Calculated properties

According to r2SCAN ΔSCF, an O atom (neighbours Zn at 1.91 Å (which has 4 O), Zn at 1.93 Å (4 O), Zn at 2.02 Å (3 O), Zn at 2.14 Å (3 O); 2.83 Å from the defect) at an O vacancy (charge 0; the missing O was bonded to 4 Zn; nearest metals Zn at 1.7 Å, Zn at 1.9 Å, Zn at 1.9 Å, Zn at 3.0 Å and In at 3.4 Å) in non-crystalline In–Ga–Zn oxide with [In]:[Ga]:[Zn] = 1:1:4 (remark: not checked against measurements; a learned potential made the glass) has a XPS chemical shift ΔE$_{b}$ of the O 1s level relative to its mean in the defect-free film of -0.46 eV.
At the r2SCAN+rVV10 level, a Si DB backed by three O atoms near the Si$_{0.5}$Ge$_{0.5}$(001)/SiO$_{2}$ interface, Si$_{0.5}$Ge$_{0.5}$ strained to Si (3.6 Å into the amorphous SiO2 from interface 2, total charge 0, reaction: Si• + H2 → Si-H + H) (remark: one path at one site in one model; the same calculation in HSE06 missed its lab check) shows an E$_{IS}$ − E(DB⁰) − E(H$_{2}$, gas) of -0.10 eV, a transition-state energy relative to the isolated neutral dangling bond and gas-phase H$_{2}$ of 0.37 eV, an energy change from the isolated neutral dangling bond and gaseous H$_{2}$ to the final state of 0.29 eV and an energy of the separated products relative to the separated reactants of 0.42 eV.